Simulation summary

r2SCAN gives Co2B/AlN (0001) a specific interface energy γi of 2.88 J/m2.
r2SCAN+rVV10 with HSE06 band edges gives hexagonal InGaO3 (0001)/GaSe (0001) [P63/mmc] a valence band lineup (film measured from the substrate) of -3.66 eV and a conduction band lineup (film measured from the substrate) of -2.16 eV.
r2SCAN+rVV10 gives Pnma Co2Si(101) on I-42d CdGeAs2(110) a closest atomic contact across the interface of 2.22 Å and an interface dipole Δ of 0.23 eV.
r2SCAN gives the Ta3Ga–a-HfO2 interface (remark: a learned potential made the glass; this method failed a lab check: effective work function on HfO₂) an effective work function of 3.899 eV.